DFT results

Within r2SCAN+rVV10 on rescaled rev-vdW-DF2 geometries, W in place of one Si atom in the top plane of the Mo/Si-terminated tetragonal MoSi2(110) surface (remark: the same calculation in rev-vdW-DF2 missed its lab check on pure metals) is found to have a formation energy of substitutional W on the Si site (referenced to the elemental solids) of 1.21 eV and a segregation energy ΔE$_{seg}$ referenced to a like site 4.5 Å beneath the surface (negative values favour this site) of -2.29 eV. the NiSi(010) slab with one Br atom substituted at the Ni site 5.0 Å below its Ni/Si-terminated surface (indices refer to a cell with b < a < c) was studied in rev-vdW-DF2 (remark: this method missed its lab check on pure metals; metastable, as a structure with a displaced host atom lies lower), where its E$_{sub}$ (Br from HBr(g) − ½ H$_{2}$(g), Ni to FM bulk Ni) equals 5.43 eV. Within RPBE on rescaled rev-vdW-DF2 geometries, Mo(111) with one Mo atom 0.7 Å below the surface replaced by C (C moves off-site on relaxation) (remark: the same calculation in rev-vdW-DF2 missed its lab check on pure metals; a host atom moved far off its site; metastable, as a structure with a displaced host atom lies lower) is found to have a substitutional incorporation energy (C supplied by gaseous CH$_{4}$ minus 2 H$_{2}$, displaced Mo going to crystalline Mo) of 2.52 eV and a segregation energy ΔE$_{seg}$ referenced to a like site 5.2 Å beneath the surface (negative values favour this site) of -1.60 eV.